{"formula": "wurtzite GaN with Sr on 4.17% of the cation sites and Sn on 4.17% of the cation sites", "case": "stress-free, one quasi-random Ga44Sr2Sn2N48 cell", "xc": "hybrid DFT (HSE06)", "remark": "not checked against measurements", "longitudinal sound speed along c at open circuit [km/s]": 7.71}
{"formula": "wurtzite-type AlN with beryllium substituted on 25% and hafnium on 25% of the cation sites", "case": "zero stress, one Al24Be12Hf12N48 special quasirandom structure (SQS)", "xc": "DFT (r2SCAN)", "longitudinal sound speed along c at open circuit [km/s]": 7.18}
{"formula": "wurtzite GaN doped with Sc (41.7% of all cation sites), with the dopants filling adjacent c-planes in sequence", "case": "Ga28Sc20N48 cell at its equilibrium lattice parameters", "xc": "DFT (PBEsol)", "remark": "not checked against measurements", "longitudinal sound speed along c at open circuit [km/s]": 7.33}
{"formula": "w-AlN:Sc with Sc at 16.7% of cation sites, located in every other (0001) cation plane", "case": "Al40Sc8N48 cell at its equilibrium lattice parameters", "xc": "DFT-LDA", "longitudinal sound speed along c at open circuit [km/s]": 9.77}
{"formula": "wurtzite GaN with In on 16.7% of the cation sites", "case": "(0001) film at -1% biaxial strain, one quasi-random Ga40In8N48 cell", "xc": "DFT (PBEsol)", "remark": "not checked against measurements", "longitudinal sound speed along c at open circuit [km/s]": 7.58}
{"formula": "wurtzite Al0.67Sc0.33N containing 16.7 at.% lanthanum relative to total cations", "case": "(0001) film, +1% biaxial strain, one Al24Sc16La8N48 SQS", "xc": "DFT (r2SCAN)", "remark": "not checked against measurements", "longitudinal sound speed along c at open circuit [km/s]": 7.33}
{"formula": "wurtzite-type AlN with magnesium substituted on 16.7% and zirconium on 16.7% of the cation sites", "case": "(0001) film, 0% biaxial strain, one Al32Mg8Zr8N48 SQS", "xc": "DFT (r2SCAN)", "remark": "not checked against measurements", "longitudinal sound speed along c at open circuit [km/s]": 8.72}
{"formula": "wurtzite GaN containing 33.3 at.% dysprosium relative to total cations", "case": "zero stress, one Ga32Dy16N48 special quasirandom structure (SQS)", "xc": "DFT (PBEsol)", "remark": "not checked against measurements", "longitudinal sound speed along c at open circuit [km/s]": 5.66}
{"formula": "O-substituted wurtzite AlN (anion-site fraction 6.25%) with compensating cation vacancies (cation-site fraction 2.08%)", "case": "(0001) epilayer, biaxial strain ε_∥ = +1%, cell contents Al47N45O3", "xc": "DFT (PBEsol)", "remark": "not checked against measurements", "longitudinal sound speed along c at open circuit [km/s]": 10.35}
{"formula": "wurtzite GaN containing 16.7 at.% scandium relative to total cations", "case": "(0001) film, +2% biaxial strain, one Ga40Sc8N48 SQS", "xc": "r2SCAN+rVV10", "remark": "not checked against measurements", "longitudinal sound speed along c at open circuit [km/s]": 7.31}
{"formula": "wurtzite-type AlN with zinc substituted on 8.33% and titanium on 8.33% of the cation sites", "case": "zero stress, one Al40Zn4Ti4N48 special quasirandom structure (SQS)", "xc": "r2SCAN+rVV10", "longitudinal sound speed along c at open circuit [km/s]": 10.03}
{"formula": "wurtzite-type AlN with zinc substituted on 16.7% and zirconium on 16.7% of the cation sites", "case": "(0001) film, +3% biaxial strain, one Al32Zn8Zr8N48 SQS", "xc": "DFT-LDA", "remark": "not checked against measurements", "longitudinal sound speed along c at open circuit [km/s]": 7.89}